{"compound": "orthorhombic CaNa2Se2", "space_group": "#72", "method": "PET-OMat-S+D3(BJ) (machine-learned potential)", "lowest optical phonon at the zone centre (negative if imaginary) [cm⁻¹]": -75.89}
{"compound": "orthorhombic AgScSTe", "space_group": "#25", "method": "r2SCAN meta-GGA", "theoretical band gap [eV]": 0.23}